[r²SCAN+rVV10] H-terminated Si(001)-(2×1) under +3.0% in-plane strain, neutral Al atom on Si's site, in-plane supercell area 2.51 nm²: mean length of the Al atom's bonds to the host (in the top atomic layer) = 2.53 Å, mean length of the Al atom's bonds to the host (in the second atomic layer) = 2.48 Å, mean length of the Al atom's bonds to the host (in the third atomic layer (between the dimer rows)) = 2.48 Å, mean length of the Al atom's bonds to the host (in the third atomic layer (under a dimer row)) = 2.45 Å, mean length of the Al atom's bonds to the host (in the fourth atomic layer (between the dimer rows)) = 2.47 Å, mean length of the Al atom's bonds to the host (in the fourth atomic layer (under a dimer row)) = 2.43 Å